| formula | space group | functional | ε_inf | wavenumber of the lowest optical phonon at the Γ point [cm⁻¹] | maximum zone-center phonon frequency with LO-TO splitting [cm⁻¹] |
|---|---|---|---|---|---|
| Sc2GeO5 | C2/c, No. 15 | r2SCAN meta-GGA | 3.77 | 67 | 870 |
| CuMgVO4 (copper magnesium vanadium oxide) | Cmcm, No. 63 | r2SCAN+U | 4.62 | 57 | 930 |
| YAgTe2 (yttrium silver telluride) | P-42_1m, No. 113 | r2SCANh | 8.81 | 39 | 194 |
| Dy2TeS2 | Immm, No. 71 | HSE06 hybrid DFT | 5.88 | 35 | 338 |